When Ag$_2$Al$_5$ (C2/m, No. 12) is calculated with rVV10, the density of states within about 0.2 eV of the Fermi level is 0.332 states/eV per atom.

When HfN$_2$Zr$_2$ (Immm, No. 71) is calculated with DFT-r2SCAN, the density of states within about 0.2 eV of the Fermi level is 0.461 states/eV per atom, the Drude plasma energy (mean over directions) is 4.150 eV and the resistivity times mean free path, ρλ (mean over directions) is 14.54 10⁻¹⁶ Ω m².

When AgCu2Ga (P-6m2) is calculated with DFT-r2SCAN, the density of states within about 0.2 eV of the Fermi level is 0.208 states/eV per atom, the mean Fermi velocity is 10.29 10⁵ m/s, the shear modulus (Hill average) is 44.07 GPa, the Young's modulus (Hill average) is 117.9 GPa, the elastic constant C11 is 179.5 GPa and the elastic constant C12 is 94.53 GPa.

When Si$_3$Sn (I4/mmm, No. 139) is calculated with DFT (LDA), the density of states within about 0.2 eV of the Fermi level is 0.511 states/eV per atom and the mean Fermi velocity is 13.35 10⁵ m/s.

When Cu$_3$InZr$_4$ (P4/mmm, No. 123) is calculated with DFT (LDA), the density of states within about 0.2 eV of the Fermi level is 0.964 states/eV per atom.

When ScTa$_5$ (P-62m, No. 189) is calculated with WC, the density of states within about 0.2 eV of the Fermi level is 1.244 states/eV per atom.

We ran DFT-HSE06 on Se$_4$TeZn$_5$ (C2/m, No. 12) and found that its density of states within about 0.2 eV of the Fermi level is 0.078 states/eV per atom.

When IrMoPt (I4mm, No. 107) is calculated with DFT-r2SCAN, the density of states within about 0.2 eV of the Fermi level is 0.697 states/eV per atom, the mean Fermi velocity is 5.355 10⁵ m/s, the Drude plasma energy (mean over directions) is 6.717 eV, the Drude plasma energy (in the basal plane) is 7.790 eV, the Drude plasma energy (along c) is 3.741 eV and the resistivity times mean free path, ρλ (mean over directions) is 7.328 10⁻¹⁶ Ω m².

When AsBi$_3$Ga$_3$In (R3m, No. 160) is calculated with DFT-r2SCAN, the density of states within about 0.2 eV of the Fermi level is 0.110 states/eV per atom.

When AuHfInIr (F-43m, No. 216) (on the lattice of HfIrCuIn) is calculated with DFT (LDA), the density of states within about 0.2 eV of the Fermi level is 0.527 states/eV per atom and the mean Fermi velocity is 5.410 10⁵ m/s.

We ran HISS on Nb5Mo3 (P4/mmm) (+1% biaxial strain in the (100) plane) and found that its density of states within about 0.2 eV of the Fermi level is 0.739 states/eV per atom, its energy relative to the unstrained cell is 4.660 meV/atom and its mean in-plane stress, positive in tension is 4.206 GPa.

We ran optB86b-vdW on CoCrFeGa (F-43m, No. 216) (on the lattice of CrFeCoSi) (remark: doubtful) and found that its density of states within about 0.2 eV of the Fermi level is 0.489 states/eV per atom, its mean Fermi velocity is 1.883 10⁵ m/s, its spin polarisation near the Fermi level is 6.37 % and its largest spin moment on one atom is 2.293 μB.

We ran DFT (LDA) on BiCu$_3$S$_4$ (I-42m, No. 121) and found that its density of states within about 0.2 eV of the Fermi level is 0.622 states/eV per atom.

When SSe$_2$Sn$_3$Te$_3$ (P3m1, No. 156) (on the lattice of Pt3SSe2Te3) is calculated with rVV10 (remark: doubtful), the density of states within about 0.2 eV of the Fermi level is 0.422 states/eV per atom.

When La2Co2Al (Immm) is calculated with DFT-r2SCAN, the density of states within about 0.2 eV of the Fermi level is 0.749 states/eV per atom.

We ran HISS on Al$_4$CoIr$_2$Ni (Cmmm, No. 65) and found that its density of states within about 0.2 eV of the Fermi level is 0.209 states/eV per atom.

We ran WC on GaLuTi (P4/nmm, No. 129) and found that its density of states within about 0.2 eV of the Fermi level is 1.086 states/eV per atom.

When CLaMo$_2$Si$_2$ (P4/mmm, No. 123) is calculated with DFT-r2SCAN, the density of states within about 0.2 eV of the Fermi level is 0.442 states/eV per atom, the shear modulus (Hill average) is 108.8 GPa, the Young's modulus (Hill average) is 270.0 GPa, the elastic constant C11 is 388.7 GPa, the elastic constant C12 is 91.42 GPa and the elastic constant C13 is 81.53 GPa.

We ran DFT-HSE06 on NbNiTi (Fmmm, No. 69) and found that its density of states within about 0.2 eV of the Fermi level is 0.641 states/eV per atom.

We ran DFT-HSE06 on BaGeIr (P4/nmm, No. 129) (-3% biaxial strain in the (001) plane) and found that its density of states within about 0.2 eV of the Fermi level is 0.522 states/eV per atom, its energy relative to the unstrained cell is 22.89 meV/atom and its mean in-plane stress, positive in tension is -4.127 GPa.

We ran DFT-PBEsol on AgMgO$_6$Se$_2$ (C2/m, No. 12) (+1.2% uniaxial strain along [100]) and found that its density of states within about 0.2 eV of the Fermi level is 0.232 states/eV per atom, its energy relative to the unstrained cell is 0.155 meV/atom and its uniaxial stress, positive in tension is 0.306 GPa.

We ran optB88-vdW on AgAu$_4$Sn$_3$ (Pmm2, No. 25) (-1% uniaxial strain along [001]) (remark: doubtful: it relaxed to a cell whose proportions differ from the given one's by over 8%) and found that its density of states within about 0.2 eV of the Fermi level is 0.376 states/eV per atom, its energy relative to the unstrained cell is -0.010 meV/atom and its uniaxial stress, positive in tension is -0.094 GPa.

When Ga$_6$MgTi (P4/mmm, No. 123) is calculated with DFT-HSE06, the density of states within about 0.2 eV of the Fermi level is 0.353 states/eV per atom.

When Ir2CuPtAl4 (C222) is calculated with r2SCAN-L, the density of states within about 0.2 eV of the Fermi level is 0.311 states/eV per atom.

When HfRu$_3$Zr$_2$ (P4/mmm, No. 123) (-1.5% uniaxial strain along [001]) is calculated with DFT (LDA), the density of states within about 0.2 eV of the Fermi level is 0.311 states/eV per atom.

When Ag$_3$La$_2$Si (Pmm2, No. 25) is calculated with DFT-PBEsol, the density of states within about 0.2 eV of the Fermi level is 0.674 states/eV per atom, the shear modulus (Hill average) is 26.13 GPa, the Young's modulus (Hill average) is 69.66 GPa, the Drude plasma energy (mean over directions) is 3.135 eV, the resistivity times mean free path, ρλ (mean over directions) is 19.53 10⁻¹⁶ Ω m² and the Poisson's ratio (Hill average) is 0.333.

When B2 AlPd (+3.38% shear strain between [110] and [001]) is calculated with TM, the density of states within about 0.2 eV of the Fermi level is 0.319 states/eV per atom, the mean Fermi velocity is 10.20 10⁵ m/s, the energy relative to the unstrained cell is 5.001 meV/atom and the shear stress is 3.448 GPa.

When Pd6Ge2Si (P-6) is calculated with DFT (LDA), the density of states within about 0.2 eV of the Fermi level is 0.202 states/eV per atom.

When AuBaIn$_3$ (I4mm, No. 107) (-2% biaxial strain in the (110) plane) is calculated with DFT-r2SCAN, the density of states within about 0.2 eV of the Fermi level is 0.381 states/eV per atom, the energy relative to the unstrained cell is 6.225 meV/atom and the mean in-plane stress, positive in tension is -1.837 GPa.

We ran DFT-r2SCAN on Ta2WNbC2 (Pm) and found that its density of states within about 0.2 eV of the Fermi level is 0.359 states/eV per atom, its Drude plasma energy (mean over directions) is 4.804 eV and its resistivity times mean free path, ρλ (mean over directions) is 12.94 10⁻¹⁶ Ω m².

When Ag$_2$CaIn (Fm-3m, No. 225) (at 3 GPa) is calculated with DFT (LDA), the density of states within about 0.2 eV of the Fermi level is 0.433 states/eV per atom and the mean Fermi velocity is 8.135 10⁵ m/s.

When HfZrSe2Te2 (C2/m) (-2.4% biaxial strain in the (100) plane, other dimensions held) is calculated with r2SCAN+D3(BJ), the density of states within about 0.2 eV of the Fermi level is 0.138 states/eV per atom, the energy relative to the unstrained cell is 11.87 meV/atom and the mean in-plane stress, positive in tension is -2.834 GPa.